{"formula": "unsupported 8-cation-layer (101) slab cleaved from ferroelectric o-ZrO₂ (Pca21)", "case": "polar axis c, with 2 × (OH⁻ added on the positive face and H⁺ added on the negative face) per 37 Å² cell", "xc": "one-shot HSE06 on r²SCAN+rVV10 orbitals and geometries", "remark": "not checked against measurements; includes the effect of the field from its faces' net charge; the bare film is only metastable; it may have no barrier to the lower form; only metastable", "reaction energy ΔE per +/− charge pair deposited on the surfaces of the adsorbate-free slab, with H₂O as reactant (negative if downhill) [eV]": -1.820}
{"formula": "a free-standing (010) film of 6 cation layers cut from polar orthorhombic (Pca21) Hf0.5Zr0.5O2", "case": "polar axis c, Hf and Zr in alternate planes, with 2 HCl taken up on each face per 27 Å² cell", "xc": "one-shot HSE06 on r²SCAN+rVV10 orbitals and geometries", "remark": "not checked against measurements; the bare film is only metastable", "adsorption energy per HCl relative to the bare film (negative if favorable) [eV]": -1.655}
{"formula": "unsupported 6-cation-layer (100) slab cleaved from ferroelectric o-HfO₂ (Pca21)", "case": "polar axis c, with 1 NH3 taken up on each face per 25 Å² cell", "xc": "one-shot HSE06 on r²SCAN+rVV10 orbitals and geometries", "remark": "not checked against measurements; the bare film is only metastable", "adsorption energy per NH₃ relative to the bare film (negative if favorable) [eV]": -1.019}